Relaxed structures from a DFT study of Fe on La's site in La2O3 (P-3m1)

They can include metastable forms, forms that only their symmetry keeps from distorting, and reference structures, such as a clean host or a free molecule. Many lattices were held, and may come from another functional. Learned potentials proposed many of the starting structures, and made any amorphous part.

A supercell with the defect (1 Fe, 47 La and 72 O atoms, charge +2, net moment 5 μB), relaxed in HSE06:
120
Lattice="0 13.6321 0 11.8057 -6.816 0 0 -6.816 -12.254" pbc="T T T"
O 1.966 -3.284 -12.168
O 4.267 -6.939 -12.143
O 11.475 -0.132 -12.114
La 11.764 -11.46 -10.757
La 3.972 -4.635 -10.758
La 5.86 -1.142 -10.754
La 1.956 5.68 -10.771
La 5.935 -7.951 -10.717
La 9.888 -7.968 -10.75
La 7.871 -4.569 -10.718
La 11.76 -4.504 -10.74
La 9.801 -1.14 -10.712
La 1.965 -1.04 -10.726
La 7.874 2.249 -10.723
La 3.977 2.325 -10.742
O 1.971 1.205 -10.157
O 7.953 -9.124 -10.095
O 1.968 -5.699 -10.131
O 9.837 -5.69 -10.104
O 0.042 -2.327 -10.128
O 3.894 -2.319 -10.134
O 7.781 -2.315 -10.09
O 5.897 1.135 -10.111
O 3.928 4.548 -10.056
O 5.94 -5.664 -10.008
O 9.797 1.147 -10.002
O 0.001 4.536 -10.049
O 9.887 -7.957 -8.319
O 0.005 -4.588 -8.297
O 3.927 -4.581 -8.303
O 7.891 -4.541 -8.254
O 11.796 -4.542 -8.311
O 1.964 -1.094 -8.33
O 5.859 -1.134 -8.329
O 3.946 2.287 -8.312
O 7.85 2.278 -8.262
O 1.963 5.68 -8.304
O 5.947 -7.963 -8.229
O 9.792 -1.154 -8.22
La 9.843 -5.692 -7.654
La 0.016 -2.322 -7.7
La 3.922 -2.312 -7.702
La 11.797 -2.257 -7.661
La 5.897 1.126 -7.661
La 1.972 1.169 -7.68
La 3.941 4.572 -7.667
La 1.97 7.919 -7.652
La 5.907 -5.673 -7.613
La 7.804 -2.273 -7.647
La 9.825 1.139 -7.611
La 7.93 4.542 -7.65
O 7.966 -6.808 -6.076
O 5.835 -3.365 -6.141
O 1.968 -3.316 -6.126
O 7.77 0.015 -6.083
O 0.068 0.055 -6.081
O 3.887 0.053 -6.106
O 1.97 3.351 -6.093
O 5.833 3.35 -6.054
O 9.893 3.436 -6.132
O 0.025 6.78 -6.085
O 3.912 6.791 -6.103
O 9.92 -3.481 -6.046
La 1.96 -1.2 -4.751
La 11.753 -4.504 -4.713
La 4.003 2.333 -4.733
La 9.851 -7.949 -4.603
La 7.92 -4.563 -4.574
La 3.947 -4.518 -4.573
La 5.885 -1.124 -4.606
La 9.836 -1.138 -4.603
La 7.83 2.254 -4.576
La 11.791 2.286 -4.573
La 1.964 5.693 -4.593
La 5.912 5.689 -4.607
O 7.872 -2.283 -3.975
O 1.999 1.127 -3.998
O 9.829 1.137 -3.957
O 7.867 4.533 -3.969
O 5.912 7.966 -3.96
O 9.918 -5.649 -3.881
O 11.789 -2.31 -3.908
O 3.86 -2.236 -3.898
O 5.822 1.176 -3.88
O 3.957 4.521 -3.912
O 1.97 7.972 -3.94
O 0.066 11.383 -3.903
Fe 1.988 1.141 -2.262
O 7.898 -4.555 -2.153
O 5.922 -1.155 -2.219
O 9.839 -1.143 -2.166
O 7.852 2.261 -2.157
O 1.962 5.689 -2.169
O 5.907 5.687 -2.171
O 9.817 5.659 -2.212
O 1.933 -0.656 -2.102
O 3.502 2.141 -2.063
O 11.796 2.295 -2.135
O 3.943 9.12 -2.136
O 0.402 2.112 -2.05
La 9.9 -5.721 -1.471
La 7.861 -2.279 -1.533
La 11.789 -2.265 -1.525
La 3.95 -2.198 -1.481
La 5.86 1.094 -1.469
La 9.819 1.144 -1.515
La 7.875 4.536 -1.531
La 3.956 4.581 -1.523
La 11.785 4.608 -1.481
La 1.969 7.971 -1.526
La 5.922 7.97 -1.517
O 9.969 -3.497 -0.081
O 5.761 3.322 -0.103
O 1.967 10.447 -0.099
O 5.878 -3.377 -0.009
O 7.827 0.013 -0.022
O 9.855 3.426 0
O 0.006 6.758 -0.004
O 3.925 6.755 -0.028
O 7.896 6.819 -0.003
